Calculated properties

ordered Ba$_{0.75}$Ca$_{0.25}$Ag (P4/mmm)
functional: r²SCAN
⟨V$_{Bader}$⟩(Ba): 30.1 Å3
⟨V$_{Bader}$⟩(Ca): 15.6 Å3
⟨V$_{Bader}$⟩(Ag): 36.7 Å3

SnCr$_4$AgSe$_8$ (F$\bar{4}$3m)
functional: r²SCAN
bulk modulus B: 67 GPa

Ga$_2$Ta$_5$C$_3$ (R$\bar{3}$m)
functional: r²SCAN
reflectivity for light of wavelength 450 nm: 53 %
reflectivity for light of wavelength 550 nm: 56 %
reflectivity for light of wavelength 633 nm: 55 %
reflectivity for light of wavelength 650 nm: 55 %

NbCrMnO$_6$ (P4$_2$nm)
functional: r2SCAN+U
magnetic moment per atom: 0.00 Bohr magnetons per atom

Fe$_5$Mn (Cmmm)
functional: r²SCAN
stiffness matrix element C$_{11}$: 273 GPa
stiffness matrix element C$_{12}$: 47.7 GPa
stiffness matrix element C$_{13}$: 120 GPa
stiffness matrix element C$_{22}$: 278 GPa
stiffness matrix element C$_{23}$: 139 GPa
stiffness matrix element C$_{33}$: 181 GPa

CdPbSrO$_4$ (P2/m)
functional: r²SCAN
hole effective mass m$_h$* at 2° to the [101] axis: 1.9 mₑ
hole effective mass m$_h$* at 28° to the [10$\bar{1}$] axis: 7.5 mₑ
hole eff. mass (b direction): 8.5 mₑ

Bi$_4$B$_4$O$_{14}$ (P$\bar{1}$)
functional: HSE06
calculated electronic band gap: 2.86 eV

V5CrGa2 (I4/mmm)
functional: r²SCAN
mean Bader charge on vanadium atoms: 0.41 e
mean Bader charge on chromium atoms: -0.40 e
mean Bader charge on gallium atoms: -0.84 e

ZnCr$_4$C$_2$As (P$\bar{6}$m2)
functional: r²SCAN
bulk modulus B: 133 GPa

TaTlRb$_2$Se$_4$ (I$\bar{4}$2m)
functional: HSE06
calculated electronic band gap: 2.91 eV

Al$_2$AgIr$_2$CrTi$_2$ (P$\bar{4}$m2)
functional: r²SCAN
Ti 3d contribution to N(E$_F$) in states per eV per Ti atom: 0.55
Cr 3d contribution to N(E$_F$) in states per eV per Cr atom: 1.05
Ir 5d contribution to N(E$_F$) in states per eV per Ir atom: 0.26
Ag 4d contribution to N(E$_F$) in states per eV per Ag atom: 0.089
Al 3p contribution to N(E$_F$) in states per eV per Al atom: 0.17

cesium dodecaborate (Cs$_2$B$_{12}$H$_{12}$) (Fm$\bar{3}$)
functional: r²SCAN
mean Bader charge on cesium atoms: 0.89 e
mean Bader charge on boron atoms: 0.50 e
mean Bader charge on hydrogen atoms: -0.65 e

Sr$_5$Si$_6$ (Cmmm)
functional: r²SCAN
unscreened Drude plasma frequency ħω_p: 2.66 eV
unscreened plasma energy (minimum over polarisation directions): 1.48 eV
lowest plasmon frequency: 12.49 eV
solar-weighted absorptance of an optically thick sample: 60 %
daylight transmittance of a 10 nm film: 48 %
width of the hyperbolic region: 0.00 eV

MgFeRh2 (Fm-3m)
functional: r²SCAN
3d-projected electron count per Fe site in the occupied bands: 6.4
occupied Fe 3d band centre relative to E$_F$: -3.45 eV
4d-projected electron count per Rh site in the occupied bands: 8.6
occupied Rh 4d band centre relative to E$_F$: -2.22 eV

Fe$_2$P$_3$S (Pm)
functional: r²SCAN
Fe 3d contribution to N(E$_F$) in states per eV per Fe atom: 0.33
P 3p contribution to N(E$_F$) in states per eV per P atom: 0.079
S 3p contribution to N(E$_F$) in states per eV per S atom: 0.13

NpTlK$_2$O$_6$ (Fm$\bar{3}$m)
functional: r²SCAN
volume: 15.3 Å³ per atom